Calculated properties

C1 Hf1 N1 Zr1 (space group R3m, No. 160) by PBE -> ΔHf -1.42 eV/atom
Al2 O6 Ti1 Y1 (space group R32, No. 155) by PBEsol -> ΔHf -3.09 eV/atom
Cd1 In1 Ni1 Zr2 (space group Cmmm, No. 65) by PBE -> ΔHf -0.32 eV/atom
MgAgAs-type LuAuSn by WC -> ΔHf -0.85 eV/atom
S1 Te3 Zn4 (space group Cm, No. 8) by r2SCAN+rVV10 -> ΔHf -0.60 eV/atom
AlB2N3 (space group Cm) by LDA -> ΔHf -1.29 eV/atom
MgSiO3 (space group C2/m) by LDA (remark: doubtful: it includes the strain energy of another functional's geometry) -> ΔHf -2.86 eV/atom; vs experimental value: MgSiO3 (phase not stated): formation enthalpy = -370.2 kcal/mol (298 K)
Sc2InAlN4 (space group C2/m) by PBE -> ΔHf -1.08 eV/atom
C1 N1 Nb1 Zr1 (space group P4/mmm, No. 123) by rev-vdW-DF2 -> ΔHf -1.16 eV/atom
Al2 La1 O6 Ti1 (space group P3m1, No. 156) by PBE -> ΔHf -2.59 eV/atom
TiMo2ReS8 (space group P3m1) by PBEsol (remark: doubtful: it includes the strain energy of another functional's geometry) -> ΔHf -0.91 eV/atom
Cd3SeTe2 (space group P3m1) by PBE -> ΔHf -0.50 eV/atom
Mg2GdPt9 (space group P4/mbm) by PBE+U -> ΔHf -0.54 eV/atom
S2 Sn1 Sr1 (space group Pmm2, No. 25) by MACE-MPA-0 (machine-learned potential) -> ΔHf -1.28 eV/atom
H2 I1 Na1 O2 (space group Cmcm, No. 63) by PBEsol -> ΔHf -0.22 eV/atom
Ag1 Cl2 Na1 (space group P3m1, No. 156) by PBE+SOC -> ΔHf -1.13 eV/atom
Ba1 Hf1 O6 Pb1 Zr1 (space group P4mm, No. 99) by PBE -> ΔHf -2.92 eV/atom
Ni1 Si4 Ti1 (space group Amm2, No. 38) by LDA (remark: doubtful: it includes the strain energy of another functional's geometry) -> ΔHf -0.22 eV/atom
Bi1 S1 Sb1 Te2 (space group R3m, No. 160) by PET-OMat-S+D3(BJ) (machine-learned potential) -> ΔHf -0.20 eV/atom
Ag1 Hg1 N1 (space group P-6m2, No. 187) by SevenNet-l3i5 (machine-learned potential) -> ΔHf 0.86 eV/atom
Cu1 O4 Sn2 Zn1 (space group P4mm, No. 99) by SevenNet-0 (machine-learned potential) (remark: doubtful: it includes the strain energy of another functional's geometry) -> ΔHf -1.04 eV/atom
Al1 Co2 Nb1 (space group P4/mmm, No. 123) by PET-OMat-S (machine-learned potential) -> ΔHf -0.35 eV/atom
NbAg (space group Cmmm) by SCAN -> ΔHf 0.25 eV/atom
Ag2 Mn1 Sn1 (space group Fm-3m, No. 225) by PBEsol -> ΔHf 0.17 eV/atom
Ag2 H4 Pd1 (space group I4/mmm, No. 139) by PBEsol -> ΔHf 0.12 eV/atom
C2 P1 Ta1 (space group P3m1, No. 156) by LDA (remark: doubtful: it includes the strain energy of another functional's geometry) -> ΔHf 0.43 eV/atom
Li6 O4 Zn1 (space group P4_2/nmc, No. 137) by PBE -> ΔHf -1.81 eV/atom
α-mercury(I) molybdate by PBEsol (remark: doubtful: it includes the strain energy of another functional's geometry) -> ΔHf -1.25 eV/atom
Si4 Ta1 Ti3 (space group Pmmm, No. 47) by PET-MAD-S 1.6 (machine-learned potential) -> ΔHf -0.45 eV/atom
Ca2 Cd1 S4 Sn1 (space group P4/mmm, No. 123) by PET-OMAD-S (machine-learned potential) -> ΔHf -1.35 eV/atom
Ba2CaTi3O9 (space group P-3m1) by PBEsol -> ΔHf -3.20 eV/atom
Al1 As1 Ga3 P3 (space group R3m, No. 160) by PET-OMAD-S (machine-learned potential) -> ΔHf -0.41 eV/atom